| Compound | Symmetry | Case | Theory | Remark | Conduction band minimum below the vacuum level [eV] | observed |
|---|---|---|---|---|---|---|
| monoclinic ZrO$_2$ (001) | - | t$_{film}$ = 5.2 Å | DFT-PBE | - | 3.01 | ZrO2 (phase not stated): electron affinity = 2.5 eV |
| chalcopyrite CuInSe2 | I-42d | (110) surface, 6.1 Å film | DFT-HSE06 | - | 4.33 | CuInSe2 (I-42d): electron affinity = 4.58 eV |
| InAl$_2$N$_2$P (11$\bar{2}$0) | P3m1 | t$_{film}$ = 5.2 Å | AM05 | - | 4.35 | - |
| α-quartz SiO2 | P3121 | (0001) surface, 5.5 Å film | DFT (LDA) | - | 5.04 | SiO2 (amorphous): electron affinity = 0.9 eV (298 K) |
| Sb$_2$Se$_3$ | Pnma | isolated sheet, 3L | r2SCAN+D4 | - | 4.19 | Sb2Se3 (Pnma): electron affinity = 4.15 eV |
| CaCd$_2$As$_2$ (11$\bar{2}$0) | P$\bar{3}$m1 | t$_{film}$ = 8.9 Å | HSE06@PBE | - | 3.68 | - |
| LaSO | Cmce | (110) surface, 13.4 Å film | rSCAN | - | 1.70 | - |
| MgCdZn$_2$S$_4$ (11$\bar{2}$0) | P3m1 | t$_{film}$ = 7.8 Å | DFT-PBEsol | - | 3.72 | - |
| Mo3SSe5 | Cm | sheet, 3 layers | HSE06@PBE | doubtful | 3.39 | - |
| rutile TiO$_2$ (110) | - | t$_{film}$ = 6.5 Å | r2SCAN+rVV10 | - | 5.02 | TiO2 (rutile, P42/mnm): electron affinity = 4 eV |
| SnPtS4 | - | sheet | DFT-PBEsol | - | 4.92 | - |
| PbSi$_5$C$_6$ (10$\bar{1}$0) | P31m | t$_{film}$ = 14.4 Å | DFT-PBEsol | - | 4.47 | - |